Computed values

A Sb(Al) center in cubic AlAs (electrically neutral) was studied in r2SCAN, where its off-centre shift of antimony relative to the lattice site equals 0.00 angstrom.
A Sb(B) center in c-BP (electrically neutral) was studied in r2SCAN (remark: rough, as its electronic state depends on the k-points), where its off-centre shift of antimony relative to the lattice site equals 0.09 angstrom.
Within r2SCAN, a Sb(Si) center in 4H-SiC (4H, Si(h) site, q = +1) is found to have an off-centre shift of antimony relative to the lattice site of 0.00 angstrom.
Within r2SCAN, a Sb(Ga) center in alpha-Ga2O3 [No. 167] (electrically neutral) is found to have an off-centre shift of antimony relative to the lattice site of 0.18 angstrom.